Calculated properties

According to r2SCAN, Cr2B in I4/mcm has a total magnetic moment per atom of 0.00 μ_B/atom.
At the r2SCAN+rVV10 level, AuSbO in P-1 shows a total magnetic moment per atom of 0.00 μ_B/atom.
According to r2SCAN+rVV10, monoclinic Mo5P3 in Pm, #6 has a total magnetic moment per atom of 0.00 μ_B/atom.
According to r2SCAN+rVV10, orthorhombic Fr4RaSr2CaBi4 in Pmn21, #31 has a total magnetic moment per atom of 0.00 μ_B/atom.
According to r2SCAN+U, Ni2P2O7 in Fdd2 has a total magnetic moment per atom of 0.00 μ_B/atom.
According to r2SCAN, rhombohedral MgAl2Se4 in R-3m, #166 has a total magnetic moment per atom of 0.00 μ_B/atom.
According to r2SCAN+rVV10, orthorhombic SrCdAlF7 in Pnma, #62 has a total magnetic moment per atom of 0.00 μ_B/atom.
According to r2SCAN+rVV10, monoclinic TaPd2Se4 in C2/m, #12 has a total magnetic moment per atom of 0.00 μ_B/atom.
At the r2SCAN level, rhombohedral Cs7(CN)Br6 in R3, #146 shows a total magnetic moment per atom of 0.00 μ_B/atom.
According to r2SCAN+rVV10, trigonal AlSn3Sb3 in P-3m1, #164 has a total magnetic moment per atom of 0.00 μ_B/atom.
According to r2SCAN, hexagonal Cu3Ta7O19 in P63/m, #176 has a total magnetic moment per atom of 0.00 μ_B/atom.
According to r2SCAN+rVV10, monoclinic VCu3P2 in P21, #4 (remark: the magnetic order is undecided) has a total magnetic moment per atom of 0.04 μ_B/atom.